Calculated properties

Zn3BN3 (P63/m)
functional: DFT-r2SCAN
crystallographic density D_x: 4.98 g cm⁻³
ΔE vs. competing phases: 39 meV per atom
energy of cohesion: 3.94 eV/atom

KO6SrTaTc (#65)
functional: DFT-r2SCAN
crystallographic density D_x: 6.62 g cm⁻³
ΔE vs. competing phases: -13 meV per atom
energy of cohesion: 6.08 eV/atom

Al12Na9Ni7O36 (#38)
functional: DFT-r2SCAN
crystallographic density D_x: 3.80 g cm⁻³
ΔE vs. competing phases: 60 meV per atom
energy of cohesion: 5.17 eV/atom

Zr4CoPd4Sn4 (P-43m)
functional: r2SCAN+rVV10
crystallographic density D_x: 8.49 g cm⁻³
ΔE vs. competing phases: 61 meV per atom
energy of cohesion: 5.40 eV/atom
Fermi-level density of states: 0.20 per eV per atom

CrMoO6Ti (#65)
functional: r2SCAN+U
crystallographic density D_x: 5.11 g cm⁻³
ΔE vs. competing phases: 11 meV per atom

ZnGeSb2 (R3m)
functional: r2SCAN+rVV10
crystallographic density D_x: 5.61 g cm⁻³
ΔE vs. competing phases: 67 meV per atom
energy of cohesion: 2.81 eV/atom
Fermi-level density of states: 0.19 per eV per atom

GaGe3N5 (#6), without spin polarization
functional: DFT-r2SCAN
crystallographic density D_x: 5.47 g cm⁻³
energy of cohesion: 4.50 eV/atom

As2Ba2Mn2Se6Te6Zn11 (#115)
functional: r2SCAN+rVV10
crystallographic density D_x: 5.63 g cm⁻³
ΔE vs. competing phases: 32 meV per atom

Ni2WO5 (P-1)
functional: r2SCAN+rVV10
crystallographic density D_x: 7.69 g cm⁻³
ΔE vs. competing phases: 28 meV per atom
energy of cohesion: 5.86 eV/atom

Fe2Ni2PdAs4 (Pmn21)
functional: r2SCAN+rVV10
crystallographic density D_x: 8.27 g cm⁻³
ΔE vs. competing phases: 43 meV per atom
energy of cohesion: 4.26 eV/atom
Fermi-level density of states: 0.41 per eV per atom

As4Fe3Ti (#6)
functional: DFT-r2SCAN
crystallographic density D_x: 6.95 g cm⁻³
ΔE vs. competing phases: 43 meV per atom
energy of cohesion: 4.07 eV/atom
Fermi-level density of states: 0.45 per eV per atom

GaO4Pt (#109)
functional: DFT-r2SCAN
crystallographic density D_x: 8.71 g cm⁻³
ΔE vs. competing phases: 34 meV per atom
energy of cohesion: 4.43 eV/atom
Fermi-level density of states: 0.14 per eV per atom

Si5Y2 (#63), without spin polarization
functional: DFT-r2SCAN
crystallographic density D_x: 3.67 g cm⁻³
energy of cohesion: 4.85 eV/atom
Fermi-level density of states: 0.308 per eV per atom

zincblende OSr
functional: r2SCAN+rVV10
crystallographic density D_x: 3.99 g cm⁻³
ΔE vs. competing phases: 243 meV per atom
energy of cohesion: 5.20 eV/atom
measured: OSr (Fm-3m): density 5.02 g/cm³, cohesive energy 240 kcal/mol

Be2N2Zn (#160)
functional: DFT-r2SCAN
crystallographic density D_x: 4.53 g cm⁻³
energy of cohesion: 4.50 eV/atom

CrMn2Pd (Fm-3m)
functional: DFT-r2SCAN
crystallographic density D_x: 7.51 g cm⁻³
ΔE vs. competing phases: 41 meV per atom
energy of cohesion: 3.74 eV/atom
Fermi-level density of states: 0.57 per eV per atom

BaBiF7Sn (#19)
functional: r2SCAN+rVV10
crystallographic density D_x: 6.19 g cm⁻³
ΔE vs. competing phases: 10 meV per atom
energy of cohesion: 4.54 eV/atom

O5WZn2 (#2)
functional: r2SCAN+rVV10
crystallographic density D_x: 6.89 g cm⁻³
ΔE vs. competing phases: 40 meV per atom
energy of cohesion: 5.27 eV/atom

TaMo2AlB4 (Pmmm)
functional: DFT-r2SCAN
crystallographic density D_x: 8.91 g cm⁻³
ΔE vs. competing phases: -9 meV per atom
energy of cohesion: 6.55 eV/atom
Fermi-level density of states: 0.24 per eV per atom

Ca4P2Se (#62)
functional: DFT-r2SCAN
crystallographic density D_x: 2.69 g cm⁻³
ΔE vs. competing phases: 125 meV per atom
energy of cohesion: 4.01 eV/atom

Cu3O5V (#12)
functional: r2SCAN+U
crystallographic density D_x: 5.16 g cm⁻³
ΔE vs. competing phases: 81 meV per atom

Al2FeMn (#47)
functional: DFT-r2SCAN
crystallographic density D_x: 5.16 g cm⁻³
ΔE vs. competing phases: 29 meV per atom
energy of cohesion: 4.03 eV/atom
Fermi-level density of states: 0.40 per eV per atom

F2SeZr (#139)
functional: r2SCAN+rVV10
crystallographic density D_x: 5.12 g cm⁻³
ΔE vs. competing phases: 138 meV per atom
energy of cohesion: 5.62 eV/atom

Pd3Si (P42/n)
functional: DFT-r2SCAN
crystallographic density D_x: 10.06 g cm⁻³
ΔE vs. competing phases: 39 meV per atom
energy of cohesion: 4.81 eV/atom
Fermi-level density of states: 0.32 per eV per atom
measured: Pd3Si (Fe3C type, Pnma): density 10.12 g/cm³

CaY2Ag2O5 (P21/c)
functional: DFT-r2SCAN
crystallographic density D_x: 5.33 g cm⁻³
ΔE vs. competing phases: 12 meV per atom
energy of cohesion: 5.64 eV/atom

B48Ca7F12Li10Rb2 (#123)
functional: r2SCAN+rVV10
crystallographic density D_x: 2.66 g cm⁻³
ΔE vs. competing phases: 27 meV per atom
energy of cohesion: 5.61 eV/atom

Hf5Zn4 (#139)
functional: DFT-r2SCAN
crystallographic density D_x: 11.66 g cm⁻³
ΔE vs. competing phases: 6 meV per atom
energy of cohesion: 4.41 eV/atom
Fermi-level density of states: 0.37 per eV per atom

InMo2Ti (#225)
functional: DFT-r2SCAN
crystallographic density D_x: 8.63 g cm⁻³
ΔE vs. competing phases: 486 meV per atom
energy of cohesion: 4.29 eV/atom
Fermi-level density of states: 1.06 per eV per atom

In3Ni2Rh (#65)
functional: DFT-r2SCAN
crystallographic density D_x: 8.70 g cm⁻³
ΔE vs. competing phases: 28 meV per atom
energy of cohesion: 3.95 eV/atom
Fermi-level density of states: 0.43 per eV per atom

Co5MgNi4Y2 (#160)
functional: DFT-PBEsol
crystallographic density D_x: 7.55 g cm⁻³
ΔE vs. competing phases: 32 meV per atom
Fermi-level density of states: 1.01 per eV per atom

BrSi (#164)
functional: DFT-r2SCAN
crystallographic density D_x: 3.20 g cm⁻³
ΔE vs. competing phases: 78 meV per atom
energy of cohesion: 3.50 eV/atom

Ir2SiO6 (P21)
functional: DFT-r2SCAN
crystallographic density D_x: 8.63 g cm⁻³
ΔE vs. competing phases: 78 meV per atom
energy of cohesion: 5.56 eV/atom
Fermi-level density of states: 0.30 per eV per atom